Simulation summary

a single Ta adatom on bare β-Mo2N(001) by rev-vdW-DF2 (remark: the same calculation in r2SCAN+rVV10 missed its lab check on metal adatoms; one such structure, met by chance) => adsorption energy from the free atom, once it has entered or rearranged the surface -7.171 eV
single Ru adatom on Cu(100) with Ti in a quarter of its top layer by PBEsol (remark: the same calculation in r2SCAN+rVV10 missed its lab check on metal adatoms; the added element's arrangement is assumed; one such structure, met by chance) => adsorption energy from the free atom, once it has entered or rearranged the surface -6.955 eV
single Cu atom adsorbed on a pseudomorphic Al bilayer on Ru(0001) by r²SCAN+rVV10 (remark: this method missed its lab check on metal adatoms; probably depends on the cell's size; the added element's arrangement is assumed; one such structure, met by chance) => adsorption energy from the free atom, once it has entered or rearranged the surface -4.785 eV
a single Fe adatom on Si(111), with one H on each top Si atom by r²SCAN+rVV10 (remark: this method missed its lab check on metal adatoms; one such structure, met by chance) => adsorption energy from the free atom, once it has entered or rearranged the surface -3.206 eV
a single Ru adatom on bare tetragonal W2N(001), of the β-Mo2N type by rev-vdW-DF2 (remark: the same calculation in r2SCAN+rVV10 missed its lab check on metal adatoms; the surface is metastable, as it has a lower form; one such structure, met by chance) => adsorption energy from the free atom, once it has entered or rearranged the surface -6.764 eV
single Ru adatom on Ta(110) with Bi in a quarter of its top layer by r²SCAN+rVV10 (remark: this method missed its lab check on metal adatoms; a lower site may have been missed; the added element's arrangement is assumed; one such structure, met by chance) => adsorption energy from the free atom, once it has entered or rearranged the surface -8.179 eV
isolated Mo atom adsorbed at the B-type ledge of Au(111) (triangular microfacet geometry) by r²SCAN+rVV10 (remark: this method missed its lab check on metal adatoms; probably depends on the cell's size; one such structure, met by chance) => adsorption energy from the free atom, once it has entered or rearranged the surface -3.783 eV